DFT results

crystal, symmetry, system, functional, remark, result
ordered InP0.5Sb0.5, R3m, at a pressure of 1.5 GPa, DFT (r2SCAN), -, density of states within about 0.2 eV of the Fermi energy 0.029 states/eV per atom
MnSn intermetallic, P2_13, with the lattice vectors of MnGe, MS1, -, density of states within about 0.2 eV of the Fermi energy 0.367 states/eV per atom; spin polarization around the Fermi energy -49.23 %; largest local magnetic moment (spin contribution) 2.279 μB
TbGeBi, Cmcm, -, DFT-PBEsol, -, density of states within about 0.2 eV of the Fermi energy 2.581 states/eV per atom; spin polarization around the Fermi energy -84.56 %; largest local magnetic moment (spin contribution) 5.703 μB
CuSn2 intermetallic, Fm-3m, with the lattice vectors of IrSn2, DFT-PBEsol, doubtful, density of states within about 0.2 eV of the Fermi energy 0.486 states/eV per atom; average electron speed at the Fermi level 10.83 10⁵ m/s